compound, symmetry, case, method, remark, result
InGa6Sb7, Cm, "neutral In-on-Ga antisite (site 5 of 6), 42-atom cell", DFT (r2SCAN), -, calculated ε(lowest unoccupied) − ε(highest occupied) 0.133 eV
Ni1 P1 Ta1 (010) surface, Pnma, film thickness 3.6 Å, hybrid DFT (HSE06), doubtful: it includes the strain energy of another functional's geometry, surface energy per unit area 2.2 J/m²
S2 Se1 Te2 Zn5, I-4m2, "neutral vacancy on the S sublattice (V_S), cell size N_atoms = 30", DFT (PBEsol), -, calculated largest gap near E_F 1.480 eV; calculated ε(lowest unoccupied) − ε(highest occupied) 1.480 eV
Al1 Ba1 Cu1 Si2, I-4m2, "Sn atom occupying a Si lattice site (Sn_Si), substituted fraction x = 1/10", OFR2, doubtful: it includes the strain energy of another functional's geometry, substitution energy 0.0 eV
NaBeP, P4/nmm, "(100) surface, 7.5 Å film", N12-SX, -, electron affinity (EA) 1.9 eV
La1 Ni3 Pd1 Pt1, Imma, -, DFT (r2SCAN), -, incompressibility 159 GPa
Sc2 Ti1 Zn3, P4/mmm, -, vdW-DF-cx, doubtful: it includes the strain energy of another functional's geometry, ΔH_f -0.3 eV per atom
Mg2Ta2Ir3, R-3m, "neutral Ir vacancy (11-fold site), 28-atom cell", DFT (r2SCAN), -, average displacement of first-nearest-neighbor atoms away from the defect site -0.009 Å; largest atomic shift in the host crystal 0.132 Å
WC-type ZrSe (11-20) surface, -, film thickness 5.3 Å, DFT (r2SCAN), -, mean nearest-neighbor separation 2.722 Å; height difference between the highest and lowest nuclei in the film 4.055 Å; min. internuclear distance 2.703 Å
Br2 O4 Pb1 Sn2 Te1, Amm2, -, hybrid DFT (HSE06), -, calculated band gap 2.1 eV
FeSi-type RuSi, P213, "W atom occupying a Ru lattice site (W_Ru), substituted fraction x = 1/16", DFT (r2SCAN), -, a 4.718 Å; average distance from the dopant site to its 13 nearest neighbors 2.718 Å; lattice volume change on a per-atom basis 0.621 %
Ca1 Cu1 Sb1, P63/mmc, "Sn atom occupying a Sb lattice site (Sn_Sb), substituted fraction x = 1/8", DFT (PBEsol), -, a 4.407 Å; length of lattice vector c 8.006 Å; average distance from the dopant site to its 3 nearest neighbors 2.552 Å; lattice volume change on a per-atom basis -0.693 %
ScInO3, R-3, "Cl substituting for O, 16.7% Cl", DFT-LDA, doubtful, total magnetization of the cell 0.081 μB; largest single-site spin moment (m_max) 0.034 μB
α-B, -, "substitutional Co atom (Co_B) (7-fold site), substituted fraction x = 1/48", DFT (PBEsol), -, substitution energy 1.1 eV
Co2 Ni2 Pt1 (110) surface, I4/mmm, film thickness 5.5 Å, HSE03, -, calculated band gap 0.0 eV
LuCoO3 perovskite (100) surface, Pnma, film thickness 10.8 Å, TM, -, electron affinity (EA) 4.7 eV